Al4AsSb3 (space group #7) / HSE06 / energy of formation: -0.35 eV/atom